When the (110) Fe<sub>4</sub>Co<sub>3</sub>PtNi<sub>2</sub> surface (space group P4mm, No. 99) (6.0 Å thick film) is calculated with DFT-PBEsol, the theoretical energy band gap is 0.0 eV.
We ran vdW-DF-cx on a 2D sheet of MnSn<sub>2</sub>O<sub>2</sub>Cl<sub>2</sub> (space group C2/m, No. 12) (1L) (remark: not the ground state; doubtful: it includes the strain energy of another functional's geometry) and found that its formation enthalpy is -1.3 eV per atom.
We ran BEEF-vdW on Ni<sub>3</sub>Ag<sub>6</sub>In<sub>2</sub> (space group C2/m, No. 12) (remark: doubtful: it includes the strain energy of another functional's geometry) and found that its formation enthalpy is 0.1 eV per atom.
When Bi<sub>Ge</sub> in GeSi<sub>7</sub> (space group P-4m2, No. 115) (substituted fraction x = 1/4) is calculated with optB88-vdW (remark: doubtful: it includes the strain energy of another functional's geometry), the substitution energy E<sub>sub</sub> is 1.7 eV.
As measured, PuPd3 (Pm-3m) has a = 4.102 Å (AuCu3 type). We ran DFT-PBEsol on L12 PuPd<sub>3</sub> and found that its unit-cell parameter a is 4.037 Å, its density is 14.22 g/cc, its average nearest-neighbour interatomic distance is 2.855 Å and its shortest nearest-neighbor distance is 2.855 Å.
We ran DFT-PBEsol on Pb<sub>In</sub> in AgInPtO<sub>4</sub> (space group Imma, No. 74) (substituted fraction x = 1/4) (remark: doubtful) and found that its total magnetic moment per cell is 0.331 μB and its largest atomic spin magnetic moment is 0.035 μB.
When CdAt2 (space group P-3m1) is calculated with HLE16, the average high-frequency dielectric constant is 4.580, the long-wavelength index of refraction (isotropic average) is 2.140 and the refractive index difference n<sub>e</sub> − n<sub>o</sub> is -0.248.
When the (11-20) B<sub>4</sub>P<sub>3</sub>As surface (space group P3m1, No. 156) (6.5 Å thick film) is calculated with DFT-HSE06, the γ<sub>surf</sub> is 1.6 J/m^2.